With TASK, we obtain for interstitial H near the amorphous SiO2/β-Ga2O3(-201) interface (0.1 Å into the β-Ga2O3 from interface 2, bonded to 1 O at charge +1, bonded to 1 Ga at charge -1) (remark: one site in one model; a metastable level in HSE06; the H stays a proton, with its electrons on the stack's own atoms; its depth differs with its charge; the same calculation in HSE06 missed its lab check) a (0/-1) charge transition level above the VBM of β-Ga2O3 of 1.68 eV.
Calculations on a near-interfacial V_O center in the Al2O3 (amorphous)/β-Ga2O3(-201) stack (3-coordinated site (all Al) in amorphous Al2O3, 1.4 Å away from interface 1) with HSE06 hybrid DFT (remark: one site in one model; a metastable level; a lower structure may be missing; this method missed its lab check) yield a (+2/+1) charge transition level above the VBM of β-Ga2O3 of 4.17 eV, a transition level below conduction band of β-Ga2O3 (+2/+1) of 0.03 eV, a +2/+1 trap level above the valence band edge of amorphous Al2O3 of 3.49 eV and a (+2/+1) charge transition level below the CBM of amorphous Al2O3 of 1.95 eV.